low-cristobalite SiO2(101) (single-silanol coverage: 4.9 nm⁻²), band of the O-H stretch of weakly hydrogen-bonded OH bonded to Si (the lower in wavenumber of 2 such; 2 modes per cell) at the reacting site before the step O-HfCl3* + Me2NNH2 → O-HfCl2(NHNMe2)* + HCl (earlier: HfCl4 binds at O-H and loses Cl as HCl), 1.6 nm² cell
functional: DFT (PBEsol)
average length of the bonds undergoing the stretching vibration: 0.983 angstrom